Computed values

With AM05, we obtain for NiZr2GeSi in C2/m a calculated VBM–CBM gap of 0.0 eV. With LDA, we obtain for the (010) surface of BeZn2S3 in Imm2 (11.0 Å film) an E_vac − E_CBM of 3.5 eV. With GGA-PBEsol, we obtain for GaMn6ScGe5 in P-6m2 a DOS near EF (about ±0.4 eV) of 0.677 states/eV per atom, an electron spin polarization in an energy window around EF of 28.42 % and a largest local magnetic moment (spin contribution) of 1.895 Bohr magnetons. Calculations on the (11-20) ScCaSe2 surface in R-3m (thickness t = 7.9 Å) with HSE yield a DOS near EF (about ±0.2 eV) of 0.445 states/eV per atom.